DFT results

At the r2SCAN+rVV10 level, rhombohedral CuNiNb2Se6 in R3m shows a theoretical density of 6.63 g cm⁻³, an energy relative to competing phases of 65 meV atom⁻¹, an E_coh of 4.57 eV/atom and a total DOS at the Fermi energy of 0.30 per eV per atom.
According to PET-MAD, on structures that it relaxed and DFT didn't, hexagonal YAgPb(11-21) surface in P-62m (remark: on the YPb side of (11−21), nearest to Y) has a N2 dissociation final-state energy E_FS (adjacent fragments, ML potential energies and geometries) of -1.13 eV.
At the r2SCAN+rVV10 level, the (001) surface of Ba2Sr2Mo3O10 in I4/mmm shows a vacuum work function of 1.76 eV.
According to r2SCAN, rhombohedral SnSi4O(AsO4)6 in R-3c has a mean atomic volume of 14.0 Å³ per atom.
According to r2SCAN-D4 geometry with tabulated atomic radii, protonated Ge-containing GaPO4 with the ATS framework has a limiting pore aperture of 5.9 angstrom.
At the r2SCAN level, InSb2O4Cl in P4/mmm shows a theoretical density of 6.27 g cm⁻³, an energy relative to competing phases of 17 meV atom⁻¹ and an E_coh of 4.02 eV/atom.
At the PBE level, tetragonal BaCa2LaSi2 in P4/nmm shows a theoretical density of 3.70 g cm⁻³, an energy relative to competing phases of 104 meV atom⁻¹, an E_coh of 3.57 eV/atom and a total DOS at the Fermi energy of 0.52 per eV per atom.
According to r2SCAN+rVV10, hexagonal CsLuSe2 in P63/mmc has a theoretical density of 6.29 g cm⁻³, an energy relative to competing phases of -75 meV atom⁻¹ and an E_coh of 4.65 eV/atom.